At the harmonic transition-state theory on r2SCAN+rVV10//rev-vdW-DF2 level, COOH* → CO* + OH* on Ru(0001) (remark: the same calculation in rev-vdW-DF2 missed its lab check on barriers) shows a log10 k_fwd (s⁻¹) at 200 °C of 8.8, a log10 k_fwd (s⁻¹) at 300 °C of 9.7, a log10 k_fwd (s⁻¹) at 400 °C of 10.3 and a log10 of the reverse rate coefficient in s⁻¹ per surface site at 300 °C, for unit coverages of the reacting species of 0.4.